compound; space group; case; method; remark; result; observed
monoclinic Ti8N3O2; C2/m; (1 1 0)-oriented surface, 5.0 Å thick film; PBEsol+DMFT; -; computed energy band gap 0.00 eV; -
tetragonal Al5Pd4Mn; P4/mmm; (1 1 0)-oriented surface, 6.4 Å thick film; DFT-PBEsol; -; magnetization M 0.27 μ_B/atom; -
tetragonal Rh2CoZrTi2; I4mm; -; HSE12; doubtful; largest atomic spin magnetic moment 1.827 μ_B; -
wurtzite AlAs; -; (11-20)-oriented surface, 18.0 Å thick film; DFT (LDA); -; VBM depth below vacuum 5.48 eV; AlAs (F-43m): ionisation energy = 6 eV
hexagonal SrBa3; P-6m2; (11-20)-oriented surface, 6.4 Å thick film; DFT-HSE06; -; computed energy band gap 0.00 eV; -
rhombohedral VTi2WC4; R-3m; point defect Fe(W), substituted fraction x = 1/4; AM05; doubtful: it includes the strain energy of another functional's geometry; substitution energy 1.46 eV; -
AlCr4V; -; (101) thin film, ~8 Å thick, outermost Cr replaced by Fe; DFT-r2SCAN; doubtful; magnetization M 0.82 μ_B/atom; -
monoclinic Ga2SSe2; Cm; (0 1 0)-oriented surface, 5.6 Å thick film; optPBE-vdW; doubtful: it includes the strain energy of another functional's geometry; γ_surf 0.48 J/m²; -
cubic GaPtBa; P213; point defect Ba(i)⁰, vs. pure elements, 24 atoms/cell; DFT-r2SCAN; doubtful: it includes the strain energy of another functional's geometry; formation enthalpy 2.46 eV; -
orthorhombic PbSr2Ge2; Cmmm; -; DFT-r2SCAN; -; ΔEf -0.64 eV atom⁻¹; -
tetragonal GaIn4AsSb4; I-4m2; -; DFT-r2SCAN; -; ΔEf -0.25 eV atom⁻¹; -
tetragonal AuPd2Zr; I4/mmm; point defect Cu(Pd), substituted fraction x = 1/16; DFT-HSE06; -; DOS within ~0.4 eV of EF 0.275 states/eV per atom; -
orthorhombic CrHfP; Pnma; (0 0 1)-oriented surface, 7.5 Å thick film; DFT-r2SCAN; doubtful; vacuum work function 4.00 eV; -
cubic Al3Fe5; Im-3m; point defect Fe(Al)⁰, supercell of 32 atoms; DFT-r2SCAN; -; "DOS within ~0.4 eV of EF 0.723 states/eV per atom; spin polarisation of the electronic states near the Fermi level -52.75 %; total spin magnetic moment of the cell 51.33 μ_B; largest atomic spin magnetic moment 2.786 μ_B"; -
hexagonal In3AgAu2Ca3; P-62m; (10-10)-oriented surface, 20.5 Å thick film; DFT-r2SCAN; doubtful; DOS within ~0.2 eV of EF 0.432 states/eV per atom; -
orthorhombic Sn4GaMg3; Pmmm; point defect H(i)⁰, vs. pure elements, 32 atoms/cell; DFT-r2SCAN; -; formation enthalpy 0.61 eV; -
tetragonal Ir4CaSi2; P42/mnm; (0 0 1)-oriented surface, 3.8 Å thick film; DFT-r2SCAN; -; DOS within ~0.2 eV of EF 0.718 states/eV per atom; -
orthorhombic MnCrO4; Cmcm; point defect In(Cr), substituted fraction x = 1/6; DFT-r2SCAN; not the ground state; computed gap between the highest occupied and lowest unoccupied levels 0.000 eV; -
tetragonal Ti2CuTe4; I41/amd; point defect Ag(Cu), substituted fraction x = 1/4; MACE-MPA-0 (machine-learned potential); -; substitution energy 0.20 eV; -
Ga2SeS; P2/m; -; r2SCAN+D3(BJ); -; average layer-to-layer distance 7.911 Å; -
tetragonal AlZn2CaSi; I-4m2; (1 0 0)-oriented surface, 10.0 Å thick film; rev-vdW-DF2; doubtful: it includes the strain energy of another functional's geometry; γ_surf 1.02 J/m²; -
cubic InAgZr6; Pm-3; point defect Mg(In), substituted fraction x = 1/4; r2SCAN+D3(BJ)-ATM+SOC; -; substitution energy 1.65 eV; -
monoclinic CdGePAs; Cc; -; DFT-PBEsol; -; ΔEf -0.07 eV atom⁻¹; -
orthorhombic In4N2AsSb; Pmm2; point defect S(As), substituted fraction x = 1/4; DFT-HSE06; -; DOS within ~0.4 eV of EF 0.192 states/eV per atom; -